DFT (PBEsol) gives Ni₃PtN (No. 221) an atomic volume of 11 A^3/atom.

PBEsol+DMFT predicts that Mg₃Ta₂NbPt₆ (No. 65) has a max. long-lived d moment (PM state) of 0.094 Bohr magnetons, a largest instantaneous d-electron local moment of 1.723 Bohr magnetons and a quasiparticle mass renormalization of 1.022.

r2SCAN meta-GGA predicts that LuScV2O8 (I-4m2) has a m_h* (harmonic average over directions) of 5.305 m₀, a maximum zone-centre vibrational frequency of the computational cell of 940.2 cm^-1 and an energy of mixing ΔE_mix (reference states: ScVO₄ and LuVO₄, both in space group I41/amd) of 7.581 meV/atom.

r2SCAN meta-GGA gives LiHfPdAl (No. 216) a m_h* (harmonic average over directions) of 0.597 m₀.